PBEsol ΔSCF on r2SCAN+rVV10 geometries run on hydroxylated MgO(111) (13.1 bridging OH/nm²), C atom (in C5H7O2, which has no bond to the surface; bonded to H and 2 C) of reacted acetylacetone (enol) (split into C5H7O2 (with no bond to the surface) and H (on O)), adsorbed at an areal density of 1.09/nm² (remark: not checked against measurements; other products may be lower) finished: C 1s XPS chemical shift vs. C bonded to H and 2 C in the free acetylacetone (Hacac) molecule = -2.69 eV
r2SCAN on r2SCAN+rVV10 geometries run on porous organosilica glass (SiCOH) with Me/Si = 2/3 (simulation cell: Si27C18O45H54), reaction Si-CH3 + HBr → Si-Br + CH4 of one molecule with one Si-CH3 bond, attack on Si bonded to 3 O and 1 C, cleaving one typical 1.84 Å bond to C that carries 3 H and 1 Si, at 110°, 111° and 111° to that bond (remark: not checked against measurements; the glass is a bond-switching model) finished: pre-reactive complex energy relative to the separated reactants (free molecule and empty glass) = -0.23 eV
ωB97M-V/SMD//B3LYP-D4 run on second transition state in the aqueous cleavage of the Si-H bond of Si(SiH3)3-H (a cluster model of silicon) by HF2⁻, 6 further explicit waters, etchant at 1 mol/L, associative path; at this point: Si-H breaks and 2 H transfers finished: WBI(Si–H_leaving) = 0.34, IAO atomic charge at the Si centre = 0.40 e, leaving-hydrogen IAO charge = -0.28 e
r2SCAN + one-dimensional multiphonon theory with HSE06 coupling run on o-hafnium dioxide (Pca2_1), Sr incorporated on the Hf sublattice, net magnetization 2 μB (q = +2), 1 μB (q = +1), metastable geometry for q = +1 (remark: the same atoms are lower as another defect; one charge would lose its carrier to a band; from an extrapolated curve; such values missed their lab check badly, and real capture can be far faster) finished: direct MPE hole capture cross section at room temperature (initial charge +1) = 9.3e-21 cm²
LAK on r2SCAN geometries run on amorphous In-Ga-Zn oxide (In:Ga:Zn = 2:1:3), O atom (bonded to 1 In, 1 Ga and 1 Zn; 3.02 Å from the defect) at an O vacancy (charge 0; the missing O was bonded to 2 In and 2 Zn; nearest metals In at 1.3 Å, Zn at 2.1 Å, In at 2.4 Å, Zn at 3.1 Å and Zn at 3.1 Å) (remark: such values missed their lab check; a learned potential made the glass) finished: ¹⁷O NMR quadrupolar coupling parameter C_Q = 4.71 MHz
r2SCAN meta-GGA run on α-In2Se3-type AlInS2Se monolayer, atomic planes S/Al/Se/In/S from bottom to top, AbBaC stacking (polar), lattice optimized for this stacking, energy zero at the polar form with the 4-fold metal below (remark: not checked against measurements) finished: ΔE relative to the polar phase = -12.56 meV per 5-atom cell
B3LYP-D4/C-PCM run on aqueous-phase attack of the H2F3⁻ ion that cleaves the Si–N bond of Si(OH)2F-NHSiH3 (a cluster representing silicon nitride), with 3 extra explicit water molecules and 1 M etchant, via an associative route (remark: this method missed its lab check; ωB97M-V's Si-N barriers are far below those from measured etch rates) finished: free energy difference at 25 °C between the two points that fix the ωB97M-V barrier (upper minus lower) = 54.7 kJ/mol
r2SCAN meta-GGA run on Si (Fd-3m), cleavage through a sheet of As on Si sites in the (111) plane, 3.9 As per nm² or 1 per 2 primitive cells of the plane, neutral cell, cut between atomic planes 2.36 Å apart finished: traction at a rigid opening displacement of 0.25 Å = 13.6 GPa, traction at a rigid opening displacement of 0.45 Å = 15.5 GPa, traction at a rigid opening displacement of 0.65 Å = 14.0 GPa, traction at a rigid opening displacement of 0.9 Å = 11.9 GPa, traction at a rigid opening displacement of 1.4 Å = 8.21 GPa, traction at a rigid opening displacement of 2.2 Å = 1.80 GPa
DD-r2SCAN run on zinc-blende indium(III) phosphide, Be incorporated on the In sublattice paired with Mg incorporated on the In sublattice, lowest-energy configuration for each charge state finished: lowest eigenvalue of the elastic dipole tensor in charge state 0 (positive for lattice expansion) = -8.8 eV, intermediate eigenvalue of the elastic dipole tensor in charge state 0 (positive for lattice expansion) = -4.3 eV, elastic dipole tensor, max. principal value (q = 0, > 0 for expansion) = -1.5 eV
RPBE//rev-vdW-DF2 run on the reaction O3* → O2* + O* on Ir(211) precovered with 1.8 CH2CHCH2 per nm², 1.09 nm² cell (remark: not checked against measurements; a stray imaginary mode, so a lower structure may lie near; an adsorbed state may be short-lived; it may split as it lands) finished: ΔE_rxn (species adsorbed separately) = -2.77 eV
r2SCAN-D4/SMD//B3LYP-D4 run on OH⁻ attack on a SiF3-N(CH3)2 cluster representing SiCN with Si–N bond rupture in aqueous medium, with 3 extra explicit water molecules and 1 M etchant, via an associative route (remark: this method missed its lab check; the change with temperature is unreliable; ωB97M-V's Si-N barriers are far below those from measured etch rates) finished: base-10 logarithm of the per-bond Eyring rate in s⁻¹ at 80 °C and an etchant concentration of 1 mol L⁻¹ = 5.3
DFT (PBEsol) run on Rh (metallic rhodium) (Fm-3m), stretched along [221], otherwise unconstrained (remark: not checked against measurements; in r2SCAN an instability sets in before the peak) finished: engineering tensile strain at peak stress = 10 %
CCSD(T)//ωB97X-D3(BJ) run on the gas-phase dissociative ionization e⁻ + Sn(allyl)Me3 → SnMe3 + allyl⁺ + 2 e⁻ (remark: not checked against measurements) finished: thermochemical threshold at 0 K = 10.51 eV
binary-encounter-Bethe (BEB) theory on Hartree-Fock orbitals with an ωB97M-V threshold run on gaseous BCl2(hmds), name: (bis(trimethylsilyl)amino)dichloroborane (remark: not checked against measurements) finished: Maxwellian-averaged ionization rate coefficient at an electron temperature of 2 eV = 4.7e-16 m³/s, Maxwellian-averaged ionization rate coefficient at an electron temperature of 3 eV = 4.7e-15 m³/s, Maxwellian-averaged ionization rate coefficient at an electron temperature of 5 eV = 3.6e-14 m³/s, Maxwellian-averaged ionization rate coefficient at an electron temperature of 10 eV = 2.1e-13 m³/s
HSE06 on r2SCAN geometries run on amorphous indium gallium zinc oxide with an atomic ratio of In:Ga:Zn = 1:3:6, Zn atom (bonded to 4 O; 3.42 Å from the defect) at an O vacancy holding one H (charge -1; as H on metal; the missing O was bonded to 1 Ga and 3 Zn; nearest metals Zn at 1.7 Å, Ga at 1.8 Å, Zn at 2.1 Å, Zn at 2.1 Å and Ga at 3.4 Å) (remark: such values missed their lab check; a learned potential made the glass; it may ionize in a larger cell; metals trap two of the electrons, and in HSE06 such forms are almost never as stable as charge +1) finished: electric quadrupole interaction constant C_Q(⁶⁷Zn) = -34.9 MHz
HSE06 hybrid DFT run on interstitial O near the interface of amorphous Al2O3 on amorphous In3GaZn2O8, 1.5 Å into the amorphous Al2O3 from interface 2, bonded to 2 O at charge +2, bonded to 2 Al + 1 Ga at charge -2, Fermi level at the VBM of amorphous In3GaZn2O8, against O2 molecules (remark: one site in one model; not checked against measurements) finished: formation energy, charge state 0 = 0.99 eV